Computed values

At the transition-state theory on optB88-vdW//r2SCAN+rVV10 (no better than guessing on published processes) level, the initial uptake of MoCl5 after the inhibitor acetylacetone (enol) (100 Pa; a full layer wherever it stays) on clean W(110) vs. a-Si3N4 bearing 4.3 NH2/nm² and 4.3 NH/nm² (precursor partial pressure 10 Pa) (remark: r2SCAN+rVV10 missed its lab check on sticking probabilities; first steps on ideal surfaces, not a film's selectivity; one patch of a glass that a learned potential made; the limits are for a further step that takes 1 s or no time; the slab has a lower form; this approach missed its lab check on selectivity; uptake on Si3N4 may be too high; uptake on W(110) is rough) shows a lower bound on the uptake rate on W(110) relative to that on Si3N4 at 250 °C, as log10 of 25.5, a lower bound on the uptake rate on W(110) relative to that on Si3N4 at 400 °C, as log10 of 17.1, a lower bound on the uptake rate on W(110) relative to that on Si3N4 at 550 °C, as log10 of 11.9, an upper limit of log10 of the uptake rate on W(110) over that on Si3N4 at 250 °C of 51.3, an upper limit of log10 of the uptake rate on W(110) over that on Si3N4 at 400 °C of 40.1 and an upper limit of log10 of the uptake rate on W(110) over that on Si3N4 at 550 °C of 32.9.